LiZnAs (P63mc)
functional: PET-OMat-S (machine-learned potential)
Hill shear modulus: 31.34 GPa
polycrystalline Young's modulus (Hill): 78.57 GPa
stiffness matrix element C11: 102.2 GPa
stiffness matrix element C12: 51.66 GPa
stiffness matrix element C13: 19.47 GPa
stiffness matrix element C33: 97.69 GPa

Nb2PtAg3 (Pmm2)
functional: PET-OMat-S (machine-learned potential)
Hill shear modulus: 58.51 GPa
polycrystalline Young's modulus (Hill): 155.5 GPa
ν_VRH: 0.329
v_L (polycrystal): 4.489 km s⁻¹
aggregate shear-wave velocity V_S: 2.266 km s⁻¹
elastic Debye temperature θ_D: 293.5 K